Computed values

Task: estimate the LDA result for Cd3Bi2S2Cl8 (#12).
Answer: computed band gap 2.6 eV

Task: estimate the HSE06 result for CoAg7 (#139).
Answer: computed band gap 0.0 eV

As measured, HfPd2In (Heusler, Fm-3m) has a band gap of 0 eV (a metal, no gap).
Task: estimate the r2SCAN result for HfPd2In (#123).
Answer: computed band gap 0.0 eV

Q: What does r2SCAN+rVV10 give for C2H2Cl4 (#14) (under 0.5 GPa pressure)?
A: The computed band gap is 5.3 eV.

Q: What does r2SCANh give for InGaB2As4 (Cm) (at 2.5 GPa)?
A: The computed band gap is 1.0 eV.

Q: What does HSE06 give for TiSiO4 (#65)?
A: The computed band gap is 2.7 eV.

Task: estimate the HSE06 result for NiHgF6 (R-3).
Answer: computed band gap 3.1 eV

Q: What does HSE06 give for Bi4SeS2 (#166)?
A: The computed band gap is 0.0 eV.